First-principles data

compound & symmetry & system & functional & remark & result \\
\hline
Cu (copper) & Fm$\bar{3}$m, #225 & cleavage through a sheet of Ti on Cu sites in the (111) plane, titanium sheet concentration 4.52/nm², equivalent to 1 in every 4 primitive planar cells, neutral supercell, split at an interlayer distance of 2.06 Å & RPBE on rescaled r2SCAN geometries & not checked against measurements & rigid ΔW$_{sep}$ per Ti atom (doped minus pure crystal) 0.13 eV; σ$_{max}$ of the rigid traction–separation curve (estimated at the r²SCAN peak position) 17.7 GPa; relative change in peak traction compared with the pure crystal, estimated at the r2SCAN peak opening 1.9 % \\
Ru (ruthenium metal) & P6$_3$/mmc, #194 & cleavage through a sheet of Ti on Ru sites in the (0001) plane, titanium sheet concentration 3.95/nm², equivalent to 1 in every 4 primitive planar cells, neutral supercell, split at an interlayer distance of 2.13 Å & r²SCAN & not checked against measurements & rigid ΔW$_{sep}$ per Ti atom (doped minus pure crystal) -0.20 eV; ideal cleavage strength (rigid separation) 37.8 GPa; relative shift of the maximum traction from the pure-crystal value -4.6 % \\
Co (cobalt) & P6$_3$/mmc, #194 & cleavage through a sheet of Ti on Co sites in the (0001) plane, titanium sheet concentration 4.78/nm², equivalent to 1 in every 4 primitive planar cells, neutral supercell, split at an interlayer distance of 1.98 Å & r2SCAN on rescaled PBEsol geometries & not checked against measurements & rigid ΔW$_{sep}$ per Ti atom (doped minus pure crystal) -0.02 eV; critical cleavage stress σ$_c$ for rigid separation, estimated at the PBEsol peak-stress opening 33.4 GPa; relative change in cohesive strength vs. the pure crystal (estimated at the separation where the PBEsol traction peaks) -3.8 % \\